TaNb12Rh3 [Pmmm] / DFT-r2SCAN / volume-normalised absorption cross-section of a small spherical particle in water over 400–700 nm: 9.9 μm²/μm³ / volume-normalised absorption cross-section of a small spherical particle in water over 700–1350 nm: 2.7 μm²/μm³
MgTaRuRh [F-43m] / DFT-r2SCAN / volume-normalised absorption cross-section of a small spherical particle in water over 400–700 nm: 9.6 μm²/μm³ / volume-normalised absorption cross-section of a small spherical particle in water over 700–1350 nm: 3.9 μm²/μm³
Ru3Ir7 [C2/m] / DFT-r2SCAN / volume-normalised absorption cross-section of a small spherical particle in water over 400–700 nm: 6.6 μm²/μm³ / volume-normalised absorption cross-section of a small spherical particle in water over 700–1350 nm: 2.0 μm²/μm³
Ti4Co5In [P4/mmm] / DFT-r2SCAN / volume-normalised absorption cross-section of a small spherical particle in water over 400–700 nm: 8.0 μm²/μm³ / volume-normalised absorption cross-section of a small spherical particle in water over 700–1350 nm: 4.8 μm²/μm³
YPd2Al5 [Immm] / DFT-r2SCAN / volume-normalised absorption cross-section of a small spherical particle in water over 400–700 nm: 12 μm²/μm³ / volume-normalised absorption cross-section of a small spherical particle in water over 700–1350 nm: 5.5 μm²/μm³
BaSrZnAl [R3m] / r2SCAN+rVV10 / volume-normalised absorption cross-section of a small spherical particle in water over 400–700 nm: 43 μm²/μm³ / volume-normalised absorption cross-section of a small spherical particle in water over 700–1350 nm: 6.6 μm²/μm³
YSc2Au4In [R-3m] / DFT-r2SCAN / volume-normalised absorption cross-section of a small spherical particle in water over 400–700 nm: 20 μm²/μm³ / volume-normalised absorption cross-section of a small spherical particle in water over 700–1350 nm: 4.4 μm²/μm³
CaLaZn4 [Immm] / DFT-r2SCAN / volume-normalised absorption cross-section of a small spherical particle in water over 400–700 nm: 31 μm²/μm³ / volume-normalised absorption cross-section of a small spherical particle in water over 700–1350 nm: 3.8 μm²/μm³
YIn2 [P6/mmm] / DFT-r2SCAN / volume-normalised absorption cross-section of a small spherical particle in water over 400–700 nm: 13 μm²/μm³ / volume-normalised absorption cross-section of a small spherical particle in water over 700–1350 nm: 4.7 μm²/μm³